r2SCAN predicts that Al5 Ru1 Ti1 in #123 (-3% biaxial strain in the (001) plane) has a calculated VBM–CBM gap of 0.00 eV. HISS+SOC gives Hg3Be2Se4Te in Imm2 a calculated minimum direct band gap of 0.884 eV. LDA predicts that cinnabar (HgS) in #154 (at 0.5 GPa) (remark: doubtful) has an electron effective mass of 0.34 m₀. When HgS (zinc blende, F-43m) at ambient pressure is measured, the electron mass is 0.05 m_e. r2SCAN gives NiAl3 in P63/mmc a mass density of 4.104 g/cc, an average nearest-neighbor distance of 2.426 angstrom, a lattice parameter a of 4.164 angstrom, a lattice parameter c of 7.523 angstrom and an average of the 11 shortest interatomic distances from the Ni site of 2.595 angstrom. In the lab, NiAl3 (Pnma) shows a density of 3.957 g/cm³ (X-ray). PBEsol+DMFT predicts that Au1 Co1 In1 Sb1 in #31 has a maximum PM-phase persistent d-shell moment of 0.271 μB, a maximum instantaneous local moment of a d shell of 1.430 μB and a quasiparticle mass enhancement 1/Z of 1.414. HSEsol predicts that Ba3 Cl2 O5 Tb2 in #139 (+2.4% biaxial strain in the (110) plane) has a total magnetic moment per atom of 1.00 μ_B/atom. HSE06 predicts that B2 Cd1 O4 in #87 (on the lattice of MgB2O4) has a calculated minimum direct band gap of 5.557 eV and a hole effective mass m_h* harmonically averaged over directions of 1.373 m₀. r2SCAN gives NbIr in P4/mmm (+2% uniaxial strain along [001], other dimensions held) an average nearest-neighbor distance of 2.828 angstrom, a minimum first-shell coordination distance d_min of Nb of 2.828 angstrom and a maximum first-shell bond length around niobium of 2.860 angstrom. SevenNet-l3i5 (machine-learned potential) gives NaTi2O4 in Imm2 a ΔE_f of -2.69 eV per atom. PBEsol+D3(BJ) gives Cd3 Mg1 S2 Se2 in #160 an elastic stiffness constant C13 of 45.24 GPa, an elastic stiffness constant C33 of 89.20 GPa, an elastic stiffness constant C44 of 12.35 GPa, an isotropic Poisson ratio (VRH) of 0.387, a longitudinal wave velocity of the polycrystalline aggregate of 4.088 km/s and a polycrystalline shear wave velocity of 1.755 km/s. r2SCAN gives Mg2SiS4 in P-3m1 (+1% uniaxial strain along [11-20]) a V/N of 20.0 Å³/atom. LDA gives Co3 Ge2 Si2 Zr1 in #6 (remark: doubtful: it includes the strain energy of another functional's geometry) a ΔE_f of -0.39 eV per atom.